Calculations on Ag solute atom in the [001]-tilt Σ5 (210) symmetric grain boundary of bcc Mo (1 solute atom per 0.89 nm²) with DFT-r2SCAN (remark: only its sign was checked against measurements) yield a Rice-Wang ΔW_sep per solute, most favorable free-surface site on either side of the fracture (< 0 embrittling) of -1.51 eV and a W_sep(segregated) − W_sep(clean), solute at the lowest-energy site on either fracture surface of -0.27 J/m2.